Simulation summary

formula, space group, case, method, remark, result, lab value
orthorhombic sodium zinc gallium selenide (NaZn₃GaSe₅), P2₁2₁2₁, -, r²SCAN, -, calculated Eg^dir 1.81 eV, -
trigonal Ga₂₃Si₂As₁₂P₁₁, P3m1, -, HSE06, -, calculated SOC-corrected band gap 1.28 eV; mass per unit volume 4.64 g/cm3; signed distance to the hull of all other phases (positive above) 25 meV per atom, -
tetragonal KB₅C, P4mm, -, r²SCAN+rVV10, -, calculated Eg^dir 1.10 eV, -
cubic silver molybdenum oxide (AgMoO₃), Pm3̄m, -, r²SCAN, the magnetic order is undecided, maximum magnetic moment on an individual atom 0.10 μ_B; volume magnetization μ0M 0.04 T; magnitude of the spin polarization at the Fermi level 5 %; E(lowest non-FM order) − E(FM) 2 meV per magnetic atom, -
monoclinic BaCN₂, C2/m, -, r²SCAN+rVV10, -, mass per unit volume 3.69 g/cm3; cohesion energy 5.83 eV atom⁻¹, "BaCN2 (orthorhombic, Pn21a or Pnma): density = 3.11 g/cm³ (single crystal, X-ray density, X-ray diffraction)"
Nb6SbTe, Pm-3, -, r²SCAN, -, total magnetic moment per atom 0.0 Bohr magnetons per atom, -
rhombohedral intermetallic ThMg₂Ni₉, R3̄m, -, r²SCAN, -, maximum magnetic moment on an individual atom 0.38 μ_B; volume magnetization μ0M 0.19 T; magnitude of the spin polarization at the Fermi level 53 %; E(lowest non-FM order) − E(FM) 12 meV per magnetic atom, -
trigonal B₆AsN₄, P3, -, r²SCAN, -, calculated electronic band gap 0.0 eV, -
Ca2SnTe3, P-3m1, -, r²SCAN+rVV10, -, bulk modulus B0 43 GPa, -
rhombohedral zirconium telluride (Zr₁₀Te₁₁), R3m, -, r²SCAN, -, ΔHf -1.0 eV atom⁻¹, -
trigonal yttrium bismuth telluride (Y₇Bi₃Te₆), P3̄1m, -, r²SCAN+rVV10, -, average volume per atom 33 Å^3/atom, -
hexagonal thulium hafnium nitride (TmHfN₂), P6₃/mmc, (101̄1) facet, r²SCAN, -, E_surf 2.0 J/m2, -
NaLiAc2O2Te2, P4/nmm, -, HSE06, -, calculated electronic band gap 3.1 eV, -
monoclinic gallium aluminum oxide (GaAl₃O₆), Cm, -, HSE06, -, average volume per atom 10 Å^3/atom, -
tetragonal cesium calcium bismuth antimonide (Cs₂Ca₂BiSb), P4mm, -, r²SCAN+rVV10, -, ΔHf -1.0 eV atom⁻¹, -
hexagonal intermetallic ReOs₃Ir₃, P6₃/m, -, r²SCAN, -, shear modulus μ 229 GPa; E 579 GPa, -